compound	symmetry	system	functional	result
ZnC₂S₂O₆F₆	R3̄	holes	HSE06 + spin-orbit coupling	Seebeck coefficient at 900 K (doping 1e+18 per cm³) 818 μV/K; Seebeck coefficient at 900 K (doping 1e+19 per cm³) 620 μV/K; Seebeck coefficient at 900 K (doping 1e+20 per cm³) 421 μV/K; Seebeck coefficient at 900 K (doping 1e+21 per cm³) 221 μV/K
Li₅Rb₂B₇O₁₄	Ama2	-	DFT (r2SCAN)	largest longitudinal e 0.51 C/m²; largest longitudinal d 3.1 pC/N; largest shear d 4.2 pC/N; size of hydrostatic d 0.3 pC/N; largest longitudinal g 54.2 mV m/N; largest thickness coupling k2 2.5 %